Calculated properties

rev-vdW-DF2 run on the reaction HI* → H* + I* on Ru(0001) precovered with 9.8 CO per nm², 1.02 nm² cell (remark: the saddle is mainly another motion than the bond's breaking) finished: I-H bond length in the transition state (breaking bond) = 1.72 Å, rigid-slab imaginary frequency at the first-order saddle point, given as a positive number = 355 cm^-1, transition-state net Bader charge of the adsorbate = 0.33 e, ΔE_ZPE‡ for the forward reaction = -0.04 eV